Calculated properties

Q: What does PBEsol give for monoclinic TeSe3O8 (space group C2, #5)?
A: The mean clamped-ion dielectric constant is 5.522 and the direction-averaged n(0) is 2.350.

Task: estimate the r2SCAN+D3(BJ)-ATM result for SrGa2O4 (space group Fd-3m).
Answer: mean clamped-ion dielectric constant 3.793, direction-averaged n(0) 1.948 and birefringence (ne − no) 0.000

Task: estimate the PBEsol result for rhombohedral HgAlBSnO6 (space group R3, #146).
Answer: mean clamped-ion dielectric constant 4.435 and direction-averaged n(0) 2.106

Task: estimate the PBEsol result for trigonal intermetallic RbLi2AcBi2 (space group P-3m1, #164) (remark: doubtful).
Answer: mean clamped-ion dielectric constant 12.11 and direction-averaged n(0) 3.480

Task: estimate the PBEsol result for RbTlIn2Cl4 (space group P2/m).
Answer: mean clamped-ion dielectric constant 4.301 and direction-averaged n(0) 2.074

Task: estimate the PBEsol result for orthorhombic ordered ScGa0.5Al0.5As2 (space group Amm2, #38) (remark: doubtful).
Answer: mean clamped-ion dielectric constant 10.83 and direction-averaged n(0) 3.291

Task: estimate the HLE16 result for BaSr3Sb2O (space group I4mm).
Answer: mean clamped-ion dielectric constant 6.925 and direction-averaged n(0) 2.631

Task: estimate the LDA result for orthorhombic Ca2MgS3 (calcium magnesium sulfide) (space group Immm, #71).
Answer: mean clamped-ion dielectric constant 5.386 and direction-averaged n(0) 2.321

Task: estimate the SG4 result for Ba2Sr2SO3 (space group I4/mmm).
Answer: mean clamped-ion dielectric constant 4.505 and direction-averaged n(0) 2.123

Task: estimate the PBEsol result for trigonal Rb2KNb3O9 (rubidium potassium niobium oxide) (space group P3m1, #156).
Answer: mean clamped-ion dielectric constant 5.412, direction-averaged n(0) 2.326 and birefringence (ne − no) -0.114

Q: What does PBEsol give for orthorhombic Ba3HfTi2O9 (barium hafnium titanium oxide) (space group Amm2, #38)?
A: The mean clamped-ion dielectric constant is 5.377 and the direction-averaged n(0) is 2.319.

Task: estimate the PBEsol result for monoclinic ordered Mg0.25Cd0.75Se0.25Te0.75 (space group Pm, #6) (remark: doubtful).
Answer: mean clamped-ion dielectric constant 8.091 and direction-averaged n(0) 2.845

Q: What does r2SCAN+D3(BJ) give for monoclinic ordered Na0.5Li0.5H3Si2O6 (space group Cc, #9)?
A: The mean clamped-ion dielectric constant is 2.323 and the direction-averaged n(0) is 1.524.

Task: estimate the PBEsol result for monoclinic Ga4B2N4AsP (space group Cm, #8) (remark: doubtful).
Answer: mean clamped-ion dielectric constant 8.149 and direction-averaged n(0) 2.855

Task: estimate the PBEsol result for NaLiInGaS4 (space group I-4).
Answer: mean clamped-ion dielectric constant 4.783, direction-averaged n(0) 2.187 and birefringence (ne − no) 0.072

Task: estimate the PBEsol result for monoclinic Zn4SbPN6 (space group Cm, #8).
Answer: mean clamped-ion dielectric constant 6.572 and direction-averaged n(0) 2.563